DFT results

At the r2SCAN+rVV10 level, Hg3CdTe4 [#215] shows a spectral reflectance R(λ) at 450 nm of 31 %, a spectral reflectance R(λ) at 550 nm of 38 %, a spectral reflectance R(λ) at 633 nm of 41 % and a spectral reflectance R(λ) at 650 nm of 40 %.
According to r2SCAN, NpCo2GeC [#63] has a formation energy from the elements of -0.3 eV per atom.
According to r2SCAN, Nb4Co5Bi5 [#82] has a Nb–Co nearest-neighbor distance of 2.45 angstrom and a Co–Bi nearest-neighbor distance of 2.56 angstrom.
According to r2SCAN+U, TiBO3 [#15] has an electron effective mass m_e* at 6° from the (001) normal of 2.9 m₀, an electron effective mass along b of 5.4 m₀ and an electron effective mass in a direction tilted 6 degrees from the a axis of 5.4 m₀.
At the r2SCAN level, La4CoInTe [Cmcm] shows a density of states at the Fermi level of 0.69 per eV per atom.
According to r2SCAN+rVV10 shifted to the HSE06 gap, C4H4Br2O2 [#61] has a direct-transition absorption onset at α = 1 × 10⁴ cm⁻¹ of 3.37 eV, a calculated absorption onset relative to the band gap of 0.10 eV, a direct-transition absorption onset at α = 10 × 10⁴ cm⁻¹ of 6.27 eV, a direct absorption coefficient at 589 nm of 0.00 per μm and a photovoltaic efficiency limit of a 0.5 μm film from direct optical transitions of 1.4 %.
According to r2SCAN+rVV10, K4La3NpTe8 [#166] has a K 3p electron count per atom (filled states) of 6.0, a centre of gravity of the occupied K 3p states with respect to the top of the valence band of -13.98 eV, a La 5d electron count per atom (filled states) of 1.8, a La 4f electron count per atom (filled states) of 0.2, a centre of gravity of the occupied La 4f states with respect to the top of the valence band of -1.32 eV and a Np 6d electron count per atom (filled states) of 1.9.
According to r2SCAN+U+rVV10, PbMn5Cl12 [#12] has an E above hull of 31 meV atom⁻¹, a theoretical density of 3.48 g/cm³ and a formation energy E_f calculated with spin–orbit coupling (SOC) of -1.546 eV per atom.
According to r2SCAN, Y2Rh2Sn3 [#12] has a B_0 of 108 GPa.
At the r2SCAN+rVV10 level, C5H11N3S [P21/c] shows a CBM effective mass of 2.00 m₀.
According to r2SCAN+rVV10, Pb2OsF8 [#2] has a hole effective mass along a direction 11° from [01−1] of 19 m₀.
According to r2SCAN, CaZn2Ge2 [#139] has a mean interband ε″ (800–2500 nm) of 11.